DFT results

| compound | space group | method | average volume per atom [Å³ per atom] |
|---|---|---|---|
| LuPt2In | Fm-3m, No. 225 | r²SCAN | 18.6 |